According to TASK, CoPt$_6$Pd$_5$ in Cmmm has a net spin moment of 0.54 Bohr magnetons per atom.

According to HSE12s, SrFeCr$_2$O$_8$ in P-3m1 (+2% axial strain along [11-20] at fixed cross-section) has a net spin moment of 0.33 Bohr magnetons per atom.

According to PBEsol+SOC, HoBi$_2$O$_4$I in P4/mmm has a net spin moment of 0.48 Bohr magnetons per atom.

At the PBEsol level, Fe$_3$Ni$_2$ in P4/mmm shows a net spin moment of 1.73 Bohr magnetons per atom. When Fe0.6Ni0.4 (alloy, Fm-3m) is measured, the saturation moment per atom is 1.82 μB.

At the rSCAN level, PbMnMgF6 in P312 shows a net spin moment of 0.56 Bohr magnetons per atom.

At the PBEsol level, UZr2O6 in C2/m shows a net spin moment of 0.22 Bohr magnetons per atom.

According to PBEsol, CoInSn in P4mm (external pressure of 4 GPa) has a net spin moment of 0.17 Bohr magnetons per atom.

According to PBEsol, Fe$_2$CoPd$_3$Ni$_2$ in R3m has a net spin moment of 1.19 Bohr magnetons per atom.

At the PBEsol level, Pu$_3$Al in P4mm (+3.6% biaxial strain parallel to (001)) shows a net spin moment of 0.00 Bohr magnetons per atom.

At the r²SCAN level, FeCo$_3$Ag in Cmcm (in the unit cell of FePd$_3$Ag) shows a net spin moment of 1.74 Bohr magnetons per atom.

At the GAM level, GdOCl (gadolinium oxychloride) in P4/nmm (+3% [001] uniaxial strain) shows a net spin moment of 2.33 Bohr magnetons per atom.

At the PBEsol level, SmCoSi in P4/nmm (external pressure of 3 GPa) shows a net spin moment of 2.00 Bohr magnetons per atom.

According to v2-sregTM, Ru$_2$HfVN$_4$ in R3m has a net spin moment of 0.12 Bohr magnetons per atom.

According to PBE, YV$_2$Fe$_{10}$ in Immm has a net spin moment of 1.28 Bohr magnetons per atom. Measurements on YV2Fe10 (ThMn12 type, I4/mmm) find a saturation moment per atom of 1.242 μB (4.2 K).

At the PBEsol level, RuCo$_2$GeSi$_2$ in Amm2 (+2% [001] uniaxial strain) shows a net spin moment of 0.22 Bohr magnetons per atom.

At the HSE06 level, RbCrTe$_2$O$_8$ in P-3 shows a net spin moment of 0.25 Bohr magnetons per atom.